When Ba substituting for Sr (14-fold site) in Sr3Pd [Cmcm] (1 in 18) is calculated with SCAN+rVV10, the N(E) within ~0.4 eV of E_F is 0.686 states/eV per atom.